crystal & space group & experiment & functional & remark & result \\
\hline
C26H22N2O10S2 & P-1 & - & r2SCAN+rVV10 & - & pressure coefficient of the band gap dE_g/dP -16.9 meV/GPa; calculated bandgap volume deformation potential α_V 0.27 eV; calculated a_V (lowest direct gap) 0.09 eV; bulk modulus (K) 15.8 GPa \\
epidote (Ca₂FeAl₂Si₃O₁₂(OH)) & - & - & r2SCAN+U & - & pressure coefficient of the band gap dE_g/dP -11.1 meV/GPa; calculated bandgap volume deformation potential α_V 1.33 eV; calculated a_V (lowest direct gap) 1.30 eV; normalized volume derivative of the magnetic moment, (V/M)(dM/dV) 0.02; bulk modulus (K) 119 GPa \\
Ag5Co2F12 & C2/m & - & r2SCAN+U & - & pressure coefficient of the band gap dE_g/dP -84.9 meV/GPa; calculated bandgap volume deformation potential α_V 4.20 eV; calculated a_V (lowest direct gap) 4.29 eV; normalized volume derivative of the magnetic moment, (V/M)(dM/dV) 0.28; bulk modulus (K) 49.5 GPa \\
Sn₂SiS₄ & P2₁/c & - & r2SCAN+rVV10 & - & pressure coefficient of the band gap dE_g/dP -158 meV/GPa; calculated bandgap volume deformation potential α_V 3.34 eV; calculated a_V (lowest direct gap) 2.98 eV; bulk modulus (K) 21.1 GPa \\
MnFeP4O12 & C2/c & - & r2SCAN+U & - & pressure coefficient of the band gap dE_g/dP -4.9 meV/GPa; calculated bandgap volume deformation potential α_V 0.29 eV; calculated a_V (lowest direct gap) 0.30 eV; normalized volume derivative of the magnetic moment, (V/M)(dM/dV) 0.01; bulk modulus (K) 60.0 GPa \\
Sr₆Bi₂O₁₁ & P1 & - & DFT-r2SCAN & - & pressure coefficient of the band gap dE_g/dP 34.4 meV/GPa; calculated bandgap volume deformation potential α_V -3.00 eV; calculated a_V (lowest direct gap) -3.27 eV; bulk modulus (K) 87.0 GPa \\
BaCaPb & Pnma & - & DFT-r2SCAN & - & pressure coefficient of the band gap dE_g/dP -25.6 meV/GPa; calculated bandgap volume deformation potential α_V 0.70 eV; calculated a_V (lowest direct gap) 0.84 eV; bulk modulus (K) 27.6 GPa \\
SrCu₃O₄ & Pm-3n & - & DFT-r2SCAN & - & pressure coefficient of the band gap dE_g/dP -2.7 meV/GPa; calculated bandgap volume deformation potential α_V 0.42 eV; calculated a_V (lowest direct gap) 0.02 eV; normalized volume derivative of the magnetic moment, (V/M)(dM/dV) 0.21; bulk modulus (K) 155 GPa \\
Y₂ZnCrO₆ & P-1 & - & r2SCAN+U & - & pressure coefficient of the band gap dE_g/dP 1.3 meV/GPa; calculated bandgap volume deformation potential α_V -0.20 eV; calculated a_V (lowest direct gap) -0.16 eV; normalized volume derivative of the magnetic moment, (V/M)(dM/dV) 0.35; bulk modulus (K) 160 GPa \\
YWO₄ & C2 & - & r2SCAN+U & - & pressure coefficient of the band gap dE_g/dP -5.2 meV/GPa; calculated bandgap volume deformation potential α_V 0.83 eV; calculated a_V (lowest direct gap) 0.89 eV; normalized volume derivative of the magnetic moment, (V/M)(dM/dV) 0.20; bulk modulus (K) 161 GPa \\
monoclinic lithium zirconate & - & - & DFT-r2SCAN & - & pressure coefficient of the band gap dE_g/dP -11.8 meV/GPa; calculated bandgap volume deformation potential α_V 1.13 eV; calculated a_V (lowest direct gap) 0.25 eV; bulk modulus (K) 95.3 GPa \\
Sr₂Mn(OH)₆ & P2₁/c & - & r2SCAN+U & - & pressure coefficient of the band gap dE_g/dP 51.7 meV/GPa; calculated bandgap volume deformation potential α_V -2.79 eV; calculated a_V (lowest direct gap) -2.89 eV; normalized volume derivative of the magnetic moment, (V/M)(dM/dV) 0.01; bulk modulus (K) 54.0 GPa \\
SrLaMnSbO₆ & Pc & - & r2SCAN+U & - & pressure coefficient of the band gap dE_g/dP -0.7 meV/GPa; calculated bandgap volume deformation potential α_V 0.10 eV; calculated a_V (lowest direct gap) 0.15 eV; normalized volume derivative of the magnetic moment, (V/M)(dM/dV) 0.07; bulk modulus (K) 142 GPa \\
RbNaHgF₆ & P312 & - & DFT-r2SCAN & - & pressure coefficient of the band gap dE_g/dP -19.1 meV/GPa; calculated bandgap volume deformation potential α_V 0.40 eV; calculated a_V (lowest direct gap) -0.10 eV; normalized volume derivative of the magnetic moment, (V/M)(dM/dV) 0.02; bulk modulus (K) 21.1 GPa \\
alpha-dysprosium(III) sulfide & - & - & DFT-r2SCAN & 4f levels left out & pressure coefficient of the band gap dE_g/dP -39.9 meV/GPa; calculated bandgap volume deformation potential α_V 3.40 eV; calculated a_V (lowest direct gap) 3.40 eV; bulk modulus (K) 85.4 GPa \\
ordered Hf₀.₅Zr₀.₅RhBi & Pm & - & DFT-r2SCAN & - & pressure coefficient of the band gap dE_g/dP 53.4 meV/GPa; calculated bandgap volume deformation potential α_V -7.29 eV; calculated a_V (lowest direct gap) -7.29 eV; bulk modulus (K) 136 GPa \\
K₂CaCdP₂ & Ibam & - & r2SCAN+rVV10 & - & pressure coefficient of the band gap dE_g/dP 149 meV/GPa; calculated bandgap volume deformation potential α_V -4.54 eV; calculated a_V (lowest direct gap) -3.91 eV; bulk modulus (K) 30.4 GPa \\
SrCaCrF7 & Pnma & - & r2SCAN+U & - & pressure coefficient of the band gap dE_g/dP 13.1 meV/GPa; calculated bandgap volume deformation potential α_V -0.90 eV; calculated a_V (lowest direct gap) -0.86 eV; normalized volume derivative of the magnetic moment, (V/M)(dM/dV) 0.03; bulk modulus (K) 68.3 GPa \\
La4Ga6O15 & Ima2 & - & DFT-r2SCAN & - & pressure coefficient of the band gap dE_g/dP 46.9 meV/GPa; calculated bandgap volume deformation potential α_V -6.13 eV; calculated a_V (lowest direct gap) -6.12 eV; bulk modulus (K) 131 GPa \\
Sr₂GaSbO₆ & I4/m & - & DFT-r2SCAN & - & pressure coefficient of the band gap dE_g/dP 68.4 meV/GPa; calculated bandgap volume deformation potential α_V -11.6 eV; calculated a_V (lowest direct gap) -11.6 eV; bulk modulus (K) 169 GPa \\
IrSiTe & P21/c & - & DFT-r2SCAN & - & pressure coefficient of the band gap dE_g/dP 11.7 meV/GPa; calculated bandgap volume deformation potential α_V -1.66 eV; calculated a_V (lowest direct gap) -2.56 eV; bulk modulus (K) 143 GPa \\
Bi₁₄O₂₀(SO₄) & Cm & - & DFT-r2SCAN & - & pressure coefficient of the band gap dE_g/dP -19.3 meV/GPa; calculated bandgap volume deformation potential α_V 0.97 eV; calculated a_V (lowest direct gap) 1.63 eV; bulk modulus (K) 50.2 GPa \\
C15H19NO & P-1 & - & r2SCAN+rVV10 & - & pressure coefficient of the band gap dE_g/dP -185 meV/GPa; calculated bandgap volume deformation potential α_V 2.02 eV; calculated a_V (lowest direct gap) 1.29 eV; bulk modulus (K) 10.9 GPa \\
Au₃P₁₁ & Cm & - & DFT-r2SCAN & - & pressure coefficient of the band gap dE_g/dP -48.9 meV/GPa; calculated bandgap volume deformation potential α_V 3.27 eV; calculated a_V (lowest direct gap) 2.14 eV; bulk modulus (K) 66.8 GPa \\
BaB2Se4 & Cccm & - & r2SCAN+rVV10 & - & pressure coefficient of the band gap dE_g/dP -59.0 meV/GPa; calculated bandgap volume deformation potential α_V 2.20 eV; calculated a_V (lowest direct gap) 1.97 eV; bulk modulus (K) 37.3 GPa \\
CsSr(N₃)₃ & C2/c & - & DFT-r2SCAN & - & pressure coefficient of the band gap dE_g/dP -26.3 meV/GPa; calculated bandgap volume deformation potential α_V 0.69 eV; calculated a_V (lowest direct gap) 0.65 eV; bulk modulus (K) 26.4 GPa \\
cadmium oxide & P3m1 & CdO (Fm-3m): bulk modulus 140 GPa & DFT-r2SCAN & - & pressure coefficient of the band gap dE_g/dP -1.1 meV/GPa; calculated bandgap volume deformation potential α_V 0.11 eV; calculated a_V (lowest direct gap) 0.11 eV; bulk modulus (K) 106 GPa \\
gamma-lithium iodate & - & LiIO3 (P63): bulk modulus 33.5 GPa & DFT-r2SCAN & - & pressure coefficient of the band gap dE_g/dP -15.5 meV/GPa; calculated bandgap volume deformation potential α_V 0.51 eV; calculated a_V (lowest direct gap) 0.52 eV; bulk modulus (K) 33.3 GPa \\
marrite (AgPbAsS₃) & - & - & DFT-r2SCAN & - & pressure coefficient of the band gap dE_g/dP 12.4 meV/GPa; calculated bandgap volume deformation potential α_V -0.38 eV; calculated a_V (lowest direct gap) -0.49 eV; bulk modulus (K) 30.8 GPa \\
Fr₆SnCl₈ & R-3 & - & r2SCAN+rVV10 & - & pressure coefficient of the band gap dE_g/dP -9.0 meV/GPa; calculated bandgap volume deformation potential α_V 0.15 eV; calculated a_V (lowest direct gap) 0.17 eV; bulk modulus (K) 17.0 GPa \\
Ba₂Sr₂Sb₂S & I4/mmm & - & r2SCAN+rVV10 & - & pressure coefficient of the band gap dE_g/dP -39.4 meV/GPa; calculated bandgap volume deformation potential α_V 1.41 eV; calculated a_V (lowest direct gap) 1.33 eV; bulk modulus (K) 35.7 GPa \\
KSmHP₃O₁₀ & P-1 & - & DFT-r2SCAN & 4f levels left out & pressure coefficient of the band gap dE_g/dP 88.0 meV/GPa; calculated bandgap volume deformation potential α_V -3.35 eV; calculated a_V (lowest direct gap) -3.91 eV; bulk modulus (K) 38.1 GPa \\